DFT results

## reaction Ru(hfac)2(CO)2* + H* → Ru(hfac)(CO)2* + Hhfac* on Ru(0001) precovered with 5.0 H per nm², 1.59 nm² cell, Hhfac: hexafluoroacetylacetone (enol), hfac: hexafluoroacetylacetonate
RPBE//rev-vdW-DF2 results
remark: the layer rearranges into a higher form than its reference, and a lower one may exist; the search may have missed a lower arrangement of the layer; DFT didn't follow the whole path
transition-state energy relative to the separately adsorbed reactants: 0.29 eV